{"formula": "(101)-oriented alpha-cristobalite SiO2 with 4.9 Q3 Si-OH surface sites per nm²", "case": "band of the O-H stretch of weakly hydrogen-bonded OH bonded to Si (2 modes per cell) at the reacting site after the step O-H* + Si(nPr)Cl3 → O-Si(nPr)Cl2* + HCl, 1.6 nm² per periodic cell", "xc": "PBEsol", "remark": "the product may have lower forms", "mean length of the stretching bonds [Å]": 0.978}
{"formula": "(0001) face of beta-Si3N4 carrying 6.0 NH2 sites and 6.0 NH sites per nm²", "case": "band of the symmetric N-H stretch of hydrogen-bonded NH2 bonded to Si (one mode per cell) at the reacting site before the step N-MoF5* + NH3 → N-MoF4(NH2)* + HF (earlier: MoF6 binds at N-H and loses F as HF; one surface proton had also moved), 1.5 nm² per periodic cell", "xc": "PBEsol", "mean length of the stretching bonds [Å]": 1.025}
{"formula": "H-passivated Si(100)-2×1 surface made up of H–Si–Si–H dimers", "case": "band of the symmetric C-H stretch of CH3 bonded to C (3 modes per cell) at the reacting site after the step Si-H* + Hf(NEtMe)4 → Si-Hf(NEtMe)3* + HNEtMe, 1.2 nm² per periodic cell", "xc": "r²SCAN+rVV10", "remark": "the product may have lower forms", "mean length of the stretching bonds [Å]": 1.094, "Cartesian force constant between the bond's two atoms (along the bond) [eV/Å²]": 29.6}
{"formula": "AlN(10-10), with one NH2 on each top Al and one H on each top N", "case": "band of the N-C stretch of CH3 bonded to N (mixed with the C-C stretch of CH3 bonded to C; the 2nd highest in wavenumber of 3 such; one mode per cell) at the reacting site after the step N-H* + Hf(NEtMe)4 → N-Hf(NEtMe)3* + HNEtMe, 0.9 nm² cell", "xc": "r²SCAN+rVV10", "remark": "the product may have lower forms", "mean length of the stretching bonds [Å]": 1.452}